- rock salt MgO, B-Na pair (B_{Mg}–Na_{Mg}), charge -1, Cs symmetry, local vibrational mode: the 3rd highest of 3: DFT-r2SCAN (remark: may lie within the host's longitudinal optical band) angle of the mode eigenvector to a ⟨100⟩ axis at the defect's boron atom 4 deg